First-principles data

r2SCAN gives an isolated Pb impurity in Ti<sub>2</sub>GeSi (space group No. 11) a solution energy of Pb of 2.30 eV, a ΔH<sub>sol</sub>(Pb) at saturation of 2.30 eV and a ΔV<sub>rel</sub>(Pb) of 11.5 Å³.